Compound & Space group & System & Functional & Remark & Result \\
\hline
cubic GaAs & - & Ir substituting for Ga (Ir_{Ga}), S = 1/2 center, net charge +1, symmetry ~C3v & PBEsol on HSE06 geometries & sensitive to the k-mesh & total arsenic spin population 0.41 electrons; total gallium spin population 0.24 electrons; total iridium spin population 0.35 electrons \\
4H-SiC & P6_3mc & As–F complex (As_{Si}–F_{C}), 4H crystal, complex on hexagonal (h) silicon and cubic (k) carbon sites, Q = +1, electron spin 1/2, roughly C1 geometry & r2SCAN on HSE06 geometries & - & total arsenic spin population 0.06 electrons; total carbon spin population 0.23 electrons; total fluorine spin population 0.07 electrons; total silicon spin population 0.63 electrons \\